Calculations on ZnSiPAs (space group Cc, no. 9) with MACE-MPA-0 (machine-learned potential) yield a bulk modulus of 82 GPa.
With GGA-PBEsol, we obtain for CaSiF6 (space group R-3, no. 148) (-1% uniaxial strain along [0001]) an onset of strong absorption (10 per μm) of 8.868 eV, a reflectance at 589 nm of 2.760 %, a refractive index at 589 nm of 1.398, an extinction coefficient at 589 nm of 0.000, a refractive index at 193 nm of 1.484 and an extinction coefficient at 193 nm of 0.000.